Simulation summary

formula	space group	method	remark	result
PdZrGeSi	Pmn21, #31	DFT-PBEsol	doubtful	electron-phonon coupling parameter 0.307; mean free path l_e of conduction electrons at 300 K 6.139 nm
PtNiMoTa	Pmmm, #47	DFT (LDA)	-	ΔE_f -0.35 eV atom⁻¹